crystal	space group	system	theory	remark	result
4H-CSi	#186	Ge_Si-Al_Si pair, 4H polytype, charge 0, spin 1/2, on the hexagonal site of Si and the hexagonal site of Si, about C1 symmetry, nucleus: Al with 4 C at 1.96 to 2.01 Å, part of the defect, 2.01 Å from the atom with the most spin	r2SCAN on HSE06 geometries	probably depends on the cell's size	quadrupole coupling eQVzz/h of ²⁷Al 5.33 MHz; net spin on the atom (in its Voronoi cell) 0.018 electrons
w-AlN	-	V_Al-Hf_Al pair, charge -1, spin 1/2, about C1 symmetry, nucleus: Al with 4 N at 1.87 to 1.89 Å, 1.87 Å from the atom with the most spin	DD-PBE0 on HSE06 geometries	the sign means little, as η is near 1	quadrupole coupling eQVzz/h of ²⁷Al 3.25 MHz
monoclinic HfO2	P21/c	Al on Hf's site next to interstitial Cu, charge +3, spin 1/2, about C1 symmetry, nucleus: Al with 6 O at 1.85 to 2.18 Å and 1 Cu at 2.53 Å, part of the defect, 2.96 Å from the atom with the most spin	PBEsol on HSE06 geometries	-	quadrupole coupling eQVzz/h of ²⁷Al 5.22 MHz; net spin on the atom (in its Voronoi cell) -0.002 electrons
theta-Al2O3	-	Hf_Al-Ga_Al pair, charge 0, spin 1/2, on the Al site with 4 O at a mean 1.77 Å and the Al site with 6 O at a mean 1.93 Å, about C1 symmetry, nucleus: Al with 6 O at 1.83 to 2.00 Å, 3.06 Å from the atom with the most spin	DD-PBE0 on HSE06 geometries	this charge is never the stable one	quadrupole coupling eQVzz/h of ²⁷Al -4.06 MHz; net spin on the atom (in its Voronoi cell) 0.008 electrons
C	Fd-3m	Al on C's site next to a vacancy of C, charge 0, spin 1/2, about Cs symmetry, nucleus: Al with 6 C at 1.98 to 2.06 Å, part of the defect, 2.06 Å from the atom with the most spin	HSE06	-	quadrupole coupling eQVzz/h of ²⁷Al 5.00 MHz; field-gradient asymmetry η 0.88; net spin on the atom (in its Voronoi cell) 0.019 electrons; net s spin on the atom (in its PAW sphere) -0.009 electrons; net p spin on the atom (in its PAW sphere) -0.018 electrons; net d spin on the atom (in its PAW sphere) 0.042 electrons
h-BN	#194	Al_B center, at the measured lattice, charge -1, spin 1/2, about Cs symmetry, nucleus: Al with 3 N at 1.78 to 1.79 Å, part of the defect, 2.42 Å from the atom with the most spin	r2SCAN on HSE06 geometries	this charge is never the stable one	quadrupole coupling eQVzz/h of ²⁷Al 9.23 MHz; net spin on the atom (in its Voronoi cell) 0.239 electrons
bixbyite O3Y2	-	Al_Y center, charge +1, spin 1/2, on the Y site with 6 O at a mean 2.28 Å, about C1 symmetry, nucleus: Al with 4 O at 1.82 to 1.88 Å, part of the defect, 2.89 Å from the atom with the most spin	DD-PBE0 on HSE06 geometries	-	quadrupole coupling eQVzz/h of ²⁷Al 3.63 MHz; net spin on the atom (in its Voronoi cell) -0.006 electrons
HfSiO4	I41/amd	Al on Si's site next to B on Si's site, charge -1, spin 1/2, about Cs symmetry, nucleus: Al with 4 O at 1.72 to 1.73 Å, part of the defect, 3.2 Å from the atom with the most spin	HSE06	-	quadrupole coupling eQVzz/h of ²⁷Al -9.39 MHz; field-gradient asymmetry η 0.10; net spin on the atom (in its Voronoi cell) -0.001 electrons
sinoite (N2OSi2)	-	F_O-Al_Si pair, charge -1, spin 1/2, about C1 symmetry, nucleus: Al with 3 N at 1.83 to 1.87 Å and 1 F at 1.84 Å, part of the defect, 2.86 Å from the atom with the most spin	PBEsol on HSE06 geometries	this charge is never the stable one	quadrupole coupling eQVzz/h of ²⁷Al 9.08 MHz; net spin on the atom (in its Voronoi cell) 0.123 electrons
ordered Hf0.5Zr0.5O2	#7	Ti_Hf-Al_Zr pair, polar orthorhombic phase, Hf and Zr in alternate (001) planes, charge 0, spin 1/2, about C1 symmetry, nucleus: Al with 6 O at 1.92 to 1.98 Å, part of the defect, 1.97 Å from the atom with the most spin	r2SCAN on HSE06 geometries	a lower, rearranged state exists	quadrupole coupling eQVzz/h of ²⁷Al 3.10 MHz; net spin on the atom (in its Voronoi cell) -0.009 electrons